First-principles data

| formula | case | theory | remark | result |
|---|---|---|---|---|
| the gas-phase dissociation SiFCl2I → SiFCl2 + I | - | B2GP-PLYP-D3(BJ)//ωB97X-D3(BJ) | not checked against measurements | bond dissociation energy at 0 K 3.17 eV |
| low-density amorphous InGaZnO4 (5.24 g/cm³) | O atom (bonded to 1 In, 1 Ga and 1 Zn; 2.31 Å from the defect) at an O vacancy (charge +2; the missing O was bonded to 2 Ga and 2 Zn; nearest metals Zn at 1.8 Å, Zn at 2.5 Å, Ga at 2.5 Å, Ga at 2.6 Å and Zn at 3.5 Å) | LAK on r2SCAN geometries | such values missed their lab check; a learned potential made the glass; includes a lasting rearrangement of the glass | quadrupole coupling C_Q of ¹⁷O 5.70 MHz |
| cleavage of bromine from surface-bound WBr4, with WBr3 and Br both staying adsorbed, on tetragonal WSi2(112) terminated by silicon | - | harmonic transition-state theory on RPBE//rev-vdW-DF2 | the surface itself rearranges; the saddle has no imaginary mode on a rigid slab; the saddle is mainly another motion than the bond's breaking; further bonds break past the saddle | log10 of the forward rate constant in s⁻¹ (200 °C) 11.8; log10 of the forward rate constant in s⁻¹ (300 °C) 11.9; log10 of the forward rate constant in s⁻¹ (400 °C) 12.0 |
| amorphous oxide with a metal composition of In:Ga:Zn = 2:2:1 | In atom (with a share of the trapped electrons; neighbours O at 2.15, 2.15, 2.28, 2.40 and 2.59 Å; nearest metal In at 2.90 Å; 2.73 Å from the defect) at interstitial H (charge -1; as a hydroxyl; nearest metals In at 2.6 Å, In at 2.6 Å, In at 2.7 Å, Ga at 2.8 Å and In at 2.8 Å) | HSE06 on r2SCAN geometries | such values missed their lab check, which had only other elements; a learned potential made the glass; it may ionize in a larger cell; metals trap two of the electrons, and in HSE06 such forms are almost never as stable as charge +1 | quadrupole coupling C_Q of ¹¹⁵In 325 MHz; field-gradient asymmetry η 0.14 |